Simulation summary

| Compound | Space group | System | Functional | Remark | Result |
|---|---|---|---|---|---|
| δ-TaN | - | - | r²SCAN | not checked against measurements; the lattice has imaginary phonons at 295 K in one or more functionals | open-sheet share of the Fermi surface area 56 %; closed electron pockets, proportion of FS area 44 % |
| In-substituted wurtzite Al0.83Sc0.17N (16.7% cation-site substitution) | - | zero external stress, random alloy modelled by one Al32Sc8In8N48 SQS, no domain walls | GGA-PBEsol | the same calculation in r2SCAN+rVV10 missed its lab check | piezoelectric strain constant d33 10.6 pm/V; piezoelectric strain constant d31 -4.4 pm/V; piezoelectric strain constant d15 -4.2 pm/V; film piezoelectric modulus d33,f under substrate clamping, along c 6.65 pm/V |
| baddeleyite (ZrO2) | - | substitutional Nb on the Zr site, charge +1, atom: O with 1 Nb at 1.92 Å and 2 Zr at 2.16 to 2.24 Å, 1.9 Å from the defect | r²SCAN | - | QTAIM atomic charge of O in the ground state -1.22 e; Δq_Bader(O) relative to the pristine bulk 0.08 e |
| amorphous InGaZnO4 of low density (5.53 g/cm³) | - | O atom (of a hydroxyl; neighbours Ga at 1.98 Å (which has 5 O), Zn at 2.04 Å (5 O), Ga at 2.26 Å (5 O); H at 0.967 Å; 0.97 Å from the defect) at interstitial H (charge +1; as a hydroxyl; nearest metals Zn at 2.4 Å, Ga at 2.6 Å, Ga at 2.6 Å, In at 3.1 Å and Zn at 3.2 Å), 1 eV broadening, energy scale calibrated to ZnO's measured peak | r²SCAN with a full core hole | such values missed their lab check; a learned potential made the glass | oxygen K-edge XAS onset (0.25 Mb cross-section threshold) 533.54 eV; O K-edge XAS intensity-weighted average energy (IWAE, 528–548 eV) 539.43 eV; O K-edge XANES peak energy (peak 1 of 3) 536.8 eV; absorption peak position E_peak at the O K edge (peak 2 of 3) 540.3 eV; O K-edge absorption peak energy (3rd of 3 peaks) 545.7 eV |
| the CsCl-type RuAl(110) / 7.9 B atoms per nm² / CsCl-type RuAl(110) junction | - | listed from the bottom up, close-packed rows parallel | GGA-PBEsol | the same calculation in r2SCAN missed its lab check; an idealized interface | W_sep at the weakest cut 4.75 J m⁻² |
| monoclinic Ga2O3 | - | interstitial H atom, charge +1, Cs symmetry, local vibrational mode: the 3rd highest of 3, a bend or wag of H across its bond to O | PBEsol at r²SCAN's lattice | - | wave number within the harmonic approximation 1394 cm^-1 |
| MnP-type PdSi(010) capped with a thin melt-quenched TiN layer | - | layer areal density 44 atoms/nm², average of 2 samples, 137 Å² in-plane cell | r²SCAN + Boltzmann transport | this method missed its lab check on pure metals; a learned potential made the layer; so thin a layer can crystallize, which makes the result depend on the cell; a lower electronic state was found but not used | 1 - p (0 for a specular surface) 0.904; resistivity size-effect coefficient per surface, Δρ × t, thick-film limit, average over current directions 20.77 μΩ cm nm; surface-scattering contribution to the resistivity–thickness product per surface, thick-film limit, current along [100] 15.54 μΩ cm nm; surface-scattering contribution to the resistivity–thickness product per surface, thick-film limit, current along [001] 26.02 μΩ cm nm |
| Si2H6 on the Ge(100)-(2×1):Cl surface, one Cl on every dimer atom | - | non-dissociative adsorption, θ = 0.78 nm⁻² | r²SCAN+rVV10 | at best metastable, as a reacted form is lower in r2SCAN+rVV10 | adsorbate-induced shift of the vacuum level 0.04 eV |
| α-cristobalite SiO2(101) surface with 4.9 single silanols/nm² | - | etch step (*O)Si(CH3)3 + HF(g) + NH3(g) → *OH + NH3(g) + SiF(CH3)3(g) (HF breaking the last Si-O back bond, with NH3 as the proton's relay), 1.63 nm² surface cell | rev-vdW-DF2//r²SCAN+rVV10 | not checked against measurements | ΔE_ads of the co-adsorbed reactant pair (negative if favorable) -1.56 eV; rxn energy (sep. reactants → sep. products, best site found) -0.13 eV |
| a-HfO2 with an OH site density of 6.7 sites/nm² | - | reaction O-H* + HfCp2Me2 → O-Hf(C5H5)2Me* + CH4 (HfCp2Me2 = bis(cyclopentadienyl)dimethylhafnium) at a full inhibitor layer of acetylacetone (enol) (bound by Hacac + OH* → C5H7O2* + H2O; 3.3 per nm²), lateral cell area 1.19 nm², under 10 Pa of gas | transition-state theory on HSE06-D3(BJ)//r²SCAN+rVV10 | not checked against measurements; a surface atom is drawn up, over an unknown barrier; an unconfirmed saddle; one patch of a glass that a learned potential made; with estimated vibrations | log10(k/s⁻¹) from the adsorbed state at 250 °C -11.8 |
| aqueous half-reaction [PtCl3(OH)3]²⁻ + 2 H⁺ + 2 e⁻ ⇌ [PtCl3(OH)]²⁻ + 2 H2O | - | - | r²SCAN-D4/SMD//B3LYP-D4 with no outer waters | the same calculation in ωB97M-V/SMD missed its lab check; the method's mean absolute error on like measurements is 0.26 V | standard reduction potential vs. SHE 0.84 V |
| Se_Sn in free-standing monolayer 1T-SnSe2 | - | - | rev-vdW-DF2 | an unsure charge correction; such values missed their lab check | ε(0/+2) − Ev -0.44 eV; Ec − ε(0/+2) 1.15 eV; vacuum-referenced (+2/0) charge transition level -6.61 eV |
| interstitial F in a non-crystalline In-Ga-Zn mixed oxide (In:Ga:Zn = 3:1:2 by moles of metal) | - | site of a twofold-coordinated fluoride anion at charge -1, F–Zn distances of 2.01 and 2.17 Å, Fermi energy at the conduction band edge, with respect to ½F2 | r²SCAN | a learned potential made the glass; not checked against measurements; one site in one model | formation energy in charge state -1 -2.86 eV |
| wurtzite ZnO | No. 186 | substitutional Ag on the Zn site, total magnetization (μB): 2 for q = +1, 1 for q = 0 | HISS | this method missed its lab check | ε(0/+1) − Ev 0.48 eV; donor ionization energy (0/+1) 2.98 eV |
| the gas-phase dissociative electron attachment e⁻ + S2F2 → SSF⁻ + F | - | parent molecule: disulfur difluoride | PBE0-D3(BJ)//ωB97X-D3(BJ) | not checked against measurements | Eth (thermochemical, 0 K) 1.23 eV |
| gas-phase protolysis Si(CH3)3(N(CH3)2) + HI → SiI(CH3)2(N(CH3)2) + CH4 | - | - | ωB97M-V//ωB97X-D3(BJ) | - | Eckart-barrier tunneling enhancement factor at the highest saddle point at 100 °C 1.4; Eckart-barrier tunneling enhancement factor at the highest saddle point at 200 °C 1.2; Eckart-barrier tunneling enhancement factor at the highest saddle point at 300 °C 1.1; Eckart-barrier tunneling enhancement factor at the highest saddle point at 400 °C 1.1 |
| otherwise hydrogen-terminated Si(001)-2×1 surface | - | reaction Si2Cl6(g) → Si2Cl5* + Cl* (dissociative adsorption) at the two atoms of one dimer (bare Si and bare Si), 2.36 nm² supercell | r²SCAN+rVV10 | - | length of the new Si-Si bond in the product 2.35 Å; newly formed Cl–Si bond distance in the final state 2.08 Å |
| zinc-blende Ge0.5Si0.5 | - | substitutional P on the Ge site | r²SCAN with HSE06 band edges | a further charge may be stable; this method missed its lab check | most positive stable charge state 1 e; lowest stable net charge 0.00 e |
| model 2 of the SiO2/Si(110) interface | - | O atom (bonded to 2 Si at 1.62 to 1.65 Å with an angle of 150°; 3.5 Å from the defect's centre; 0.1 Å into the amorphous SiO2 from the interface) at a Si dangling bond (backed by three Si, a centre of the Pb family) (charge 0; spin moment 1 μB; 1.2 Å into the Si from the interface) in a stack | PBEsol ΔSCF on HSE06 geometries | atoms' shifts narrowly missed their lab check; one small model of the interface | contribution of initial-state effects to the oxygen 1s XPS shift compared with the same atom without the defect 0.01 eV; ΔEB^final(O 1s), screening term only, vs. the same atom without the defect -0.02 eV |
| non-crystalline In–Ga–Zn oxide with [In]:[Ga]:[Zn] = 2:2:1 | - | O atom (bonded to 1 In, 2 Ga and 1 Zn; 3.75 Å from the defect) at interstitial H (charge +1; as a hydroxyl; nearest metals Zn at 2.4 Å, Zn at 2.4 Å, In at 2.7 Å, In at 3.4 Å and Ga at 3.5 Å) | r²SCAN | not checked against measurements; a learned potential made the glass; without the cell's charged background, about 0.2 eV higher per unit of positive charge; with the core hole its sign may differ | initial-state O 1s core-level binding energy shift relative to the O average in the defect-free film 0.82 eV; O 1s BE shift (initial state only, same atom, defective minus pristine) 0.20 eV |
| proton bound to O at the 180° domain wall on (100) in tetragonal PbTiO3 | - | epitaxially strained to SrTiO3 (a and b fixed), charge state q = +1, defect at fractional coordinates (0, 0.5, 0.5) of the non-polar parent cell, one defect per 65 Å² of wall, planar wall motion | r²SCAN+rVV10 | not checked against measurements | DW migration barrier, defect-free, same wall area 0.317 eV |
| substitutional platinum on an tantalum site in a-Ta36Si14N50 | - | mean value over the sites sampled | PBEsol on r²SCAN geometries | not checked against measurements; a learned potential made the glass; the glass settled further at some sites; only 1 site gave a value | energy of substitution with Pt and Ta chemical potentials taken from the bulk elements 1.57 eV |
| SiHBr3 surface species on an MoSi2(112) slab (tetragonal, Si-terminated) | - | - | rev-vdW-DF2 | this method missed its lab check | Ead (negative = bound) -0.51 eV; formation energy referenced to gas-phase HBr, SiH4 and H2 -2.80 eV |
| a parallel bilayer of MoSe2 in AbA BcB stacking | - | under a vertical pressure of 2 GPa, sites lettered from the bottom, anions in capitals | r²SCAN+rVV10 | not checked against measurements | VB edge position at Γ relative to E_vac on the upper side -5.249 eV; proportion of the valence-band-edge state localised in layer 1 from the bottom 46 %; proportion of the valence-band-edge state localised in layer 2 from the bottom 54 %; K-valley conduction band edge Ec relative to the vacuum level on the upper side -4.094 eV; proportion of the conduction-band-edge state localised in layer 1 from the bottom 100 %; proportion of the conduction-band-edge state localised in layer 2 from the bottom 0.00 % |
| Cu3Au-type HfIr3 | - | r2SCAN-optimized geometry | HSE06 + Boltzmann transport with a constant mean free path | not checked against measurements | three-axis average of the transverse orbital MR at a field-mean free path product of 100 T nm 0.51 %; three-axis average of the transverse orbital MR at a field-mean free path product of 1000 T nm 21 %; orbital Δρ∥/ρ0 averaged over three axes at Bℓ = 100 T·nm 0.23 %; orbital Δρ∥/ρ0 averaged over three axes at Bℓ = 1000 T·nm 5.6 % |
| cubic C | No. 227 | tensile axis ∥ [111], all other σij = 0 | r²SCAN | not checked against measurements | critical engineering strain εc at peak tensile stress 12.5 % |
| InF3 (01-12) | - | ligand transfer F* + SiHCl(CH3)2 → Cl* + SiHF(CH3)2, which hands Cl to a top In atom (originally bonded to 6 F), 1.17 nm² surface cell | transition-state theory on RPBE//r²SCAN+rVV10 | r2SCAN+rVV10 missed its lab check on barriers | log10 of the rate in s⁻¹ at which a free site reacts over the barrier with the gas at 1 Torr, 150 °C -6.3; log10 of the rate in s⁻¹ at which a free site reacts over the barrier with the gas at 1 Torr, 250 °C -4.8; log10 of the rate in s⁻¹ at which a free site reacts over the barrier with the gas at 1 Torr, 350 °C -3.8 |
| Mo–Cl bond cleavage in adsorbed MoCl on Mo(111), leaving Mo* and Cl* | - | - | harmonic transition-state theory on RPBE//rev-vdW-DF2 | - | base-10 logarithm of the forward reaction rate constant in s⁻¹ at 200 °C 7.1; base-10 logarithm of the forward reaction rate constant in s⁻¹ at 300 °C 8.1; base-10 logarithm of the forward reaction rate constant in s⁻¹ at 400 °C 8.7; log10 of the reverse rate constant in s⁻¹ at 300 °C, per site at unit coverages 9.8 |
| H-containing amorphous SiOCN (11 at.% H, simulated as Si40O40N18C10H14) | - | one N2 molecule | rev-vdW-DF2 on r²SCAN+rVV10 geometries | not checked against measurements; the glass is a bond-switching model; for the intact gas, which may also react with the glass | E_sol (most stable site, vs. free gas, < 0 if bound, median of 5 cells) -0.29 eV |
| gaseous HO2 | - | name: hydroperoxyl radical | ωB97M-V//ωB97X-D3(BJ) | - | adiabatic ionization energy 11.23 eV; adiabatic electron affinity Eea 0.91 eV |
| a-Ta2O5 with an OH site density of 4.7 sites/nm² | - | tricarbonyl(trimethylenemethane)ruthenium adsorbed, 1.27 nm² supercell | transition-state theory on rev-vdW-DF2//r²SCAN+rVV10 | not checked against measurements; one patch of a glass that a learned potential made; the slab has a lower form | Arrhenius Ea for molecular desorption at 250 °C 0.64 eV; log10 of the molecular desorption rate constant in s⁻¹ at 150 °C 9.9; log10 of the molecular desorption rate constant in s⁻¹ at 250 °C 11.4; log10 of the molecular desorption rate constant in s⁻¹ at 350 °C 12.4; log10 of the molecular desorption rate constant in s⁻¹ at 450 °C 13.0 |
| diffusion of the Si self-interstitial along the Σ11 (113)[1-10] symmetric tilt grain boundary in fluorite CoSi2 | - | - | r²SCAN | not checked against measurements; may depend on the cell's width; the defect's lowest form includes an antisite, and might come apart | lowest-direction migration energy relative to bulk -1.67 eV; migration barrier in the easiest direction minus the bulk's, plus the segregation energy -1.79 eV |